Compound, Case, Method, Rise of the CuI (at 22.85 fs) [Å], Rise of the CuI (at 46 fs) [Å], Rise of the CuI (at 65.97 fs) [Å], Rise of the CuI (at 91.13 fs) [Å], Rise of the CuI (at 124.14 fs) [Å], Rise of the CuI (at 150.96 fs) [Å]
I/Cu(111) at a coverage of 4.6 atoms/nm², "recoil ejection of CuI from the surface, 6.109 eV outward recoil normal to the surface applied to all of CuI including shared ligands, one trajectory, 9 Cu-Cu and 2 I-Cu bonds to the surface, Cu 2.22 Å below the highest atom, A = 0.66 nm², T = 0 K", r2SCAN molecular dynamics, 0.560, 1.09, 1.51, 2.00, 2.58, 3.01